1. full-Heusler InNi₂Sc: HISS density of states within about 0.4 eV of the Fermi energy 0.423 states/eV per atom
2. intermetallic Pd₁₅AuIn₄ (P4/mmm), neutral In-on-Pd antisite (site 1 of 6), 40-atom supercell: DFT-r2SCAN (remark: doubtful) density of states within about 0.4 eV of the Fermi energy 0.657 states/eV per atom